Computed values

Q: What does transition-state theory on rev-vdW-DF2//r2SCAN+rVV10 give for the reaction O-H* + HfCp(OMe)3 → O-Hf(OMe)3* + CpH (HfCp(OMe)3 = (cyclopentadienyl)trimethoxohafnium) on hydroxylated m-ZrO$_{2}$($\bar{1}$11) slab carrying 4.5 bridging OH per nm² (1.33 nm² cell, gas at 10 Pa) (remark: not checked against measurements)?
A: The k$_{B}$ T² d ln k$_{des}$/dT for the gaseous product at 250 °C is 0.49 eV and the log10[k$_{des}$(product) (s⁻¹)] at 250 °C is 11.2.

Q: What does r2SCAN ΔSCF on r2SCAN+rVV10 geometries give for a C atom (bonded to 3 H and N; one of 3 alike) of intact adsorbed AlH3(NMe3) on pristine NiSi(010) in the Pnma setting with b as the smallest lattice parameter (coverage 0.89 per nm²) (remark: its lab check passed, but had no case like this; the thin slab distorts; the surface is metastable, as it has a lower form; at best metastable, as a reacted form is lower; the hole is probably overscreened in this small cell)?
A: The C 1s BE (vs. E$_{F}$, one-point calibration to experiment) is 287.58 eV.

Task: estimate the r2SCAN+rVV10 result for a single Ru adatom on Pd-substituted W(110) (Pd in 1/4 of the top layer) (remark: this method missed its lab check on metal adatoms; a lower site may have been missed; the added element's arrangement is assumed).
Answer: energy change on adsorbing an isolated atom on the surface (negative if bound) -6.558 eV

Task: estimate the transition-state theory on optB88-vdW//r2SCAN+rVV10 result for the reaction MoCl5 → MoCl4* + Cl* at a full inhibitor layer of phenol (bound by phenol → C6H5O* + ½ H2; 2.6 per nm²) on Mo (110), bare (1.54 nm² cell, gas at 10 Pa) (remark: not checked against measurements; each molecule is taken to wait as the bound ion; the adsorbed precursor is ionized, so this holds only at about one per cell; the product can fall back, so it assumes a further step that takes 1 s; with estimated vibrations).
Answer: log10 of the site-normalised net rate (s⁻¹) at 250 °C, parallel reactions not considered -7.8, log10 of the site-normalised net rate (s⁻¹) at 400 °C, parallel reactions not considered -9.1 and log10 of the site-normalised net rate (s⁻¹) at 550 °C, parallel reactions not considered -10.0

Task: estimate the RPBE result for a Si dangling bond (backed by two O and one Si) near the interface of SiO2 on Si(001) (model 2) (0.9 Å into the amorphous SiO2 from interface 1, total charge 0, reaction: Si• + HCl → Si-Cl + H) (remark: one path at one site in one model; a route with other bond changes is lower; not checked against measurements).
Answer: forward activation energy 0.68 eV and reverse activation energy 0.30 eV

Task: estimate the DFT-r2SCAN result for an O atom (bonded to 1 In, 1 Ga and 2 Zn; 3.18 Å from the defect) at an O vacancy holding one H (charge +1; as H on metal; the missing O was bonded to 1 In and 3 Zn; nearest metals Zn at 1.9 Å, Zn at 2.3 Å, In at 2.6 Å, Zn at 2.9 Å and Ga at 3.2 Å) in amorphous InGaZnO4 (cooled at 270 K/ps) (remark: not checked against measurements; a learned potential made the glass; includes a lasting rearrangement of the glass; without the cell's charged background, about 0.2 eV higher per unit of positive charge; with the core hole its sign may differ).
Answer: initial-state ΔBE(O 1s) vs. the O mean in the defect-free film 0.19 eV and defect-induced initial-state shift in the O 1s binding energy of the same atom -0.66 eV

Task: estimate the LAK on r2SCAN geometries result for a Zn atom (neighbours O at 1.91, 1.98, 2.02 and 2.09 Å; H at 1.83 Å; nearest metal Zn at 2.87 Å; 1.83 Å from the defect) at interstitial H (charge 0; as H on metal; nearest metals Zn at 1.8 Å, Zn at 1.9 Å, Zn at 2.6 Å, Ga at 2.6 Å and Zn at 3.0 Å) in amorphous indium gallium zinc oxide with an atomic ratio of In:Ga:Zn = 2:1:3 (remark: a learned potential made the glass; the structure isn't a minimum in HSE06; this form is never the stable one in HSE06).
Answer: s-channel spin population in the atom's projector augmented-wave sphere -0.005 electrons, p-electron spin moment of the atom within its PAW sphere 0.003 electrons and spin-up minus spin-down d occupation in the atom's PAW sphere 0.053 electrons

Q: What does DFT-r2SCAN give for Cl impurity at a Σ19 [1$\bar{1}$0](331) symmetric tilt GB in fcc Cu (substituting on the most open Cu site, one solute atom per 1.11 nm²) (remark: this method missed its lab check)?
A: The solute segregation energy, referenced to a substitutional site in bulk Cu (negative values favour segregation) is -0.86 eV.

Task: estimate the r2SCAN+rVV10 on rescaled r2SCAN geometries result for He trapped at a vacancy in iridium (Ir) (space group Fm$\bar{3}$m) (He next to 12 Ir) (remark: not checked against measurements).
Answer: E$_{b}$ of interstitial He to the vacancy (no ZPE, E$_{b}$ > 0 for attraction) 5.18 eV and zero-point-corrected vacancy binding energy E$_{bind}$ of interstitial He (ZPE from r2SCAN, positive when binding is favorable) 5.19 eV

Task: estimate the optB88-vdW//r2SCAN+rVV10 result for the reaction [C2H3O2]* + Ru(acac)3 → acac* + [C2H3O2]Ru(acac)2 (Ru(acac)3 = tris(acetylacetonato)ruthenium) at a full inhibitor layer of acetic acid (bound by AcOH + OH* → C2H3O2* + H2O; 3.4 per nm²), less one molecule per cell, on amorphous SiO2 with 4.1 OH per nm² (1.45 nm² cell) (remark: not checked against measurements; one patch of a glass that a learned potential made; the slab has a lower form).
Answer: ΔE$_{TS}$ (vs. separated reactants) 0.62 eV, energy change of reaction from isolated reactants to adsorbed products 0.02 eV and ΔE, separated reactants → separated products 1.00 eV

Q: What does r2SCAN + Boltzmann transport give for H-adsorbed hcp Ru(10$\bar{1}$1) surface with one H adatom per surface cell (cut with its top layer 0.34 Å above the next, 105 Å² surface cell) (remark: this method missed its lab check)?
A: The complement of the specularity parameter, 1 - p (0 for specular scattering) is 0.559, the current-direction-averaged slope of film resistivity versus inverse thickness per surface, thick-film limit is 5.04 μΩ cm nm, the surface-scattering contribution to the resistivity–thickness product per surface, thick-film limit, current along [1$\bar{2}$10] is 4.47 μΩ cm nm, the surface-scattering contribution to the resistivity–thickness product per surface, thick-film limit, current along [10$\bar{1}$$\bar{2}$] is 5.61 μΩ cm nm, the σ$_{diff}$ per defect is 3.9 Å² and the surface-defect resistivity increase times thickness, referred to the clean surface, per 1 nm⁻² of defects is 0.35 μΩ cm nm.

Task: estimate the DFT-r2SCAN result for an ordered alloy with Sc on 1 of 6 Al sites in aluminum nitride (AlN) (space group P6$_{3}$mc) (wurtzite structure, neutral Al5ScN6 cell of symmetry P31m, in shear on (10-10) along [-12-10], other stresses relaxed).
Answer: interatomic distance of the most elongated Al-N neighbor pair at 17.5% applied shear strain 1.916 Å, interatomic distance of the most elongated Al-N neighbor pair at 21% applied shear strain 1.926 Å, interatomic distance of the most elongated Al-N neighbor pair at 22.3% applied shear strain 1.930 Å, interatomic distance of the most elongated Al-N neighbor pair at 24.5% applied shear strain 1.935 Å and interatomic distance of the most elongated Al-N neighbor pair at 28% applied shear strain 1.941 Å

Q: What does r2SCAN+rVV10 give for the reaction SiH4(g) → SiH3* + H* (dissociative adsorption) at the two atoms of one dimer (bare Si and bare Si) on clean Si(001)-2×1, with one Ge atom in the nearest like top site that isn't bonded to the site (2.36 nm² cell) (remark: this method missed its lab check on barriers)?
A: The surface reaction barrier from the adsorbed reactant, E$_{act}$ is 0.26 eV, the relative energy of the transition state (zero = separated reactants) is -0.16 eV, the reverse activation energy is 2.08 eV and the overall reaction barrier, maximum energy rise from any state to a subsequent state is 0.26 eV.

Q: What does DFT-HSE06 give for substitutional F at the O site in a-InGaZnO with In:Ga:Zn = 2:1:2 (mean over sites, Fermi level at the conduction band minimum, against ½F2 and ½O2) (remark: a learned potential made the glass; not checked against measurements; some sites trap no further electrons)?
A: The formation energy in charge state +1 is -0.97 eV.

Q: What does RPA@PBEsol//r2SCAN+rVV10 give for EtSH adsorbed on bare anatase TiO2(101) (coverage 0.86 per nm², intact)?
A: The adsorption energy E$_{ads}$ (negative = exothermic) is -0.87 eV.

Q: What does r2SCAN+rVV10 give for a rutile cell of 8 TiO$_{2}$ formula units in which 1 Al and 1 Ta occupy Ti sites (lowest arrangement found, (110) film at 0% biaxial strain, space group Cm, the ideal rutile cell's axes a ≤ b) (remark: not checked against measurements; for one orientation of the dopants; undoped rutile TiO2 comes out much too soft; includes local shifts around the defects)?
A: The mean Ti polar displacement along the a axis is 0.020 Å, the mean polar off-centring of titanium along the b axis is 0.020 Å and the average Ti polar off-centering along c is 0.033 Å.

Q: What does rev-vdW-DF2//r2SCAN+rVV10 give for the reaction O-H* + MoO2Cl2 → O-MoO2Cl* + HCl at a full inhibitor layer of CF3COOH (bound by CF3COOH + OH* → C2O2F3* + H2O; 3.6 per nm²) on amorphous Al$_{2}$O$_{3}$ with 7.2×10¹⁴ OH/cm² (1.11 nm² cell) (remark: not checked against measurements; one patch of a glass that a learned potential made; other bonds change too; the slab has a lower form)?
A: The energy change of reaction from isolated reactants to adsorbed products is 0.14 eV and the ΔE, separated reactants → separated products is 0.39 eV.

Q: What does rev-vdW-DF2//r2SCAN+rVV10 give for the removal of one surface atom as SiF4(g) on β-Si$_{3}$N$_{4}$ (0001) facet capped with 6.0 F and 6.0 NH per nm² and further modified by swapping out single N atoms for 3 F each at a density of 1.3 swaps per nm² (1.50 nm² cell) (remark: not checked against measurements; a rebuilt layer, which a real surface needn't reach; an upper bound)?
A: The removal energy at the easiest site found, with any ligands taken from the surface is 3.49 eV.

Q: What does r2SCAN on HSE06 geometries give for the complex formed by a substitutional In atom and a Fe interstitial defect in silicon (Si) (charge +1, spin 2, about Cs symmetry, nucleus: Si with 4 Si at 2.34 to 2.35 Å, 4.83 Å from the atom with the most spin) (remark: the isotropic part lacks core polarization)?
A: The isotropic ²⁹Si hyperfine parameter A$_{iso}$ is -0.58 MHz and the axial spin-dipolar term b of the ²⁹Si A-tensor (A∥ = a$_{iso}$ + 2b) is -1.12 MHz.

Task: estimate the DFT (LDA) result for wurtzite AlN alloyed with Mg and Hf at 16.7% and 16.7% of the cation sites, respectively ((0001) film at -3% biaxial strain, one quasi-random Al32Mg8Hf8N48 cell, single domain) (remark: not checked against measurements).
Answer: stiffness matrix element C11 333 GPa, stiffness matrix element C12 165 GPa, stiffness matrix element C13 129 GPa, stiffness matrix element C33 299 GPa and stiffness matrix element C44 75 GPa

Task: estimate the TASK result for an O vacancy with 2 H added, near the interface between amorphous SiO$_{2}$ and the amorphous InGaZnO$_{4}$ beneath it (model 2) (1.8 Å into the amorphous SiO2 from interface 2) (remark: one site in one model; one charge is only metastable; the same calculation in HSE06 missed its lab check).
Answer: (+2/+1) charge transition level above the a-InGaZnO$_{4}$ VBM 3.49 eV

Task: estimate the r2SCAN+rVV10 result for a freestanding Hf$_{0.5}$Zr$_{0.5}$O$_{2}$ membrane with (110) faces and 8 cation layers, derived from the polar oIII polymorph (Pca2_1) (polar axis c, Hf and Zr in alternate planes, with 1 × (3 O replaced by 2 N) on each face per 37 Å² cell) (remark: not checked against measurements).
Answer: mean QTAIM charge of the cations in cation plane 1 from the surface with the higher vacuum level 2.46 e, mean QTAIM charge of the cations in cation plane 2 from the surface with the higher vacuum level 2.57 e, mean QTAIM charge of the cations in cation plane 3 from the surface with the higher vacuum level 2.66 e, mean QTAIM charge of the cations in cation plane 4 from the surface with the higher vacuum level 2.67 e, mean QTAIM charge of the cations in cation plane 5 from the surface with the higher vacuum level 2.67 e and mean QTAIM charge of the cations in cation plane 6 from the surface with the higher vacuum level 2.64 e

Task: estimate the DD-RSH-CAM result for a substitutional Pt atom in germanium (Ge).
Answer: d$_{min}$(Pt–Ge), q = 0 2.37 Å, distance of the Pt atom from the lattice site, charge 0 0.20 Å, d$_{min}$(Pt–Ge), q = -1 2.36 Å and distance of the Pt atom from the lattice site, charge -1 0.16 Å

Task: estimate the PBE0-D3(BJ)//ωB97X-D3(BJ) result for the gas-phase dissociative ionization e⁻ + GaMe2(CH2tBu) → GaMe(CH2tBu) + CH3⁺ + 2 e⁻ (remark: not checked against measurements).
Answer: reaction threshold energy from thermochemistry at 0 K 13.08 eV

Q: What does r2SCAN+rVV10 on rescaled rev-vdW-DF2 geometries give for Ta in place of one Al atom 4.4 Å below the Al/Ir-terminated IrAl(110) surface (remark: the same calculation in rev-vdW-DF2 missed its lab check on pure metals)?
A: The E$_{f}$(Ta_Al) with respect to solid Ta and Al is 1.48 eV.

Task: estimate the DFT-PBEsol result for hcp magnesium (space group P6$_{3}$/mmc) (remark: not checked against measurements).
Answer: ballistic conductance per unit area across the (0001) plane 0.792 ×10¹⁵ S/m², ballistic conductance per unit area across the (10$\bar{1}$0) plane 0.766 ×10¹⁵ S/m², ballistic conductance per unit area across the (11$\bar{2}$0) plane 0.777 ×10¹⁵ S/m², ballistic conductance per unit area across the (10$\bar{1}$1) plane 0.788 ×10¹⁵ S/m² and orientation-averaged ballistic conductance per unit area 0.796 ×10¹⁵ S/m²

Task: estimate the optB88-vdW//rev-vdW-DF2 result for the reaction Mo((CH3)3CNH)((CH3)3CN)(NH)* → Mo((CH3)3CNH2)((CH3)3CN)N* on Mo/N-terminated β-Mo2N(001) (remark: this method puts whole depositions too far uphill).
Answer: reaction energy for separately adsorbed reactants and products 0.69 eV

Q: What does harmonic transition-state theory on optB88-vdW//rev-vdW-DF2 give for the surface step CH$_{2}$CCCCH$_{2}$(ads) → CH$_{2}$CC(ads) + CH$_{2}$C(ads) on CsCl-structured RuSi(110) with mixed Ru/Si termination (remark: the same calculation in rev-vdW-DF2 missed its lab check on barriers)?
A: The log10 of the forward rate constant in s⁻¹ at 200 °C is 6.0, the log10 of the forward rate constant in s⁻¹ at 300 °C is 7.4, the log10 of the forward rate constant in s⁻¹ at 400 °C is 8.3, the log10 of the reverse reaction rate per site in s⁻¹ at unit coverages and 300 °C is 4.1 and the log10 of the fraction of gas-phase collisions with the surface that lead to reaction at 300 °C is 0.0.

Task: estimate the LAK on r2SCAN geometries result for bulk SiGe (F-43m) in which 1.56% of the germanium sites are occupied by aluminum (impurity density 3.7×10²⁰ cm⁻³) (ordered alloy, periodic array of neutral dopants, at the undoped r2SCAN lattice, no spin-orbit coupling) (remark: not checked against measurements).
Answer: E$_{V}$(doped) − E$_{V}$(undoped) with the host cores aligned 0.064 eV, Bloch spectral weight of the VB edge 96 %, fraction of the valence band edge state on aluminum 1.6 %, doping-induced conduction band edge shift (aligned at the host cores) 0.026 eV, unfolded weight at the conduction band edge E$_{c}$ 99 % and Al share of the CB edge 0.3 %

Q: What does r2SCAN+rVV10 give for a C atom (bonded to 3 H and N; one of 8 alike) of intact adsorbed Zr(NMe2)4 on hydroxylated ($\bar{1}$11) surface of monoclinic HfO$_{2}$ with 2.3 terminal and 2.3 bridging OH groups per nm² (coverage 0.76 per nm²) (remark: at best metastable, as a reacted form is lower)?
A: The shortest C-H bond distance is 1.09 Å, the maximum C–H bond length is 1.10 Å, the C-N bond distance is 1.47 Å and the vertical distance above the highest heavy atom of the adsorbate-free surface is 1.3 Å.

Q: What does r2SCAN+rVV10 give for the etch step *InF2 + *O + HF(g) + HF(g) → *InF2-F + *O-H + HF(g) (HF splitting its H-F bond over InF2 and O, with a second HF as the proton's relay) on fluorinated cubic bixbyite In$_{2}$O$_{3}$(111) (bridging F: 3.4 nm⁻²) (1.78 nm² cell) (remark: not checked against measurements; no saddle was found; the barrier from the intact adsorbed state is unknown)?
A: The ΔE‡ relative to the initial state of the path is 0.00 eV and the effective barrier (largest energy rise from an earlier to a later state along the pathway, including desorption) is 0.72 eV.

Task: estimate the TASK result for near-interface H interstitial in GeO$_{2}$/Ge(001) (3.7 Å into the amorphous GeO2 from interface 1, bonded to 1 O at charge +1, bonded to 1 O at charge -1) (remark: one site in one model; the H stays a proton, with its electrons on the stack's own atoms; the same calculation in HSE06 missed its lab check).
Answer: ε(+1/0) − E$_{VBM}$, Ge 0.33 eV and ε(0/-1) − E$_{VBM}$, Ge 0.64 eV